Calculated properties

- ordered In0.5Ga0.5Se in No. 8, isolated sheet, 3 layers thick: r2SCAN+D3(BJ) (remark: doubtful) CBM depth below vacuum 3.85 eV